Computed values

BeTe2Zn (space group I-42d, tetragonal) by HISS => conduction-band effective mass 0.32 mₑ
Ge2MgS2Se (space group Immm, orthorhombic) by GGA-PBEsol => conduction-band effective mass 0.17 mₑ
AlKS2 (space group R-3m, rhombohedral) by GGA-PBEsol => conduction-band effective mass 0.40 mₑ
GeMoO8Sc2 (space group I-4, tetragonal) by HSE06 hybrid DFT => conduction-band effective mass 2.29 mₑ
BiCdSbSr2 (space group Cmc21, orthorhombic) by GGA-PBEsol (remark: doubtful: the gap is so narrow that the bands may be inverted) => conduction-band effective mass 0.04 mₑ
Cd2GeO4 (space group I-42m) by OFR2 => conduction-band effective mass 0.24 mₑ [experimental value: Cd2GeO4 (amorphous): electron mass = 0.33 m_e]
Be4Mg3Se2Te5 (space group R3m, rhombohedral) by AM05 => conduction-band effective mass 0.24 mₑ
Be4Zn4S5Se3 (space group P3m1) by r2SCAN meta-GGA => conduction-band effective mass 0.30 mₑ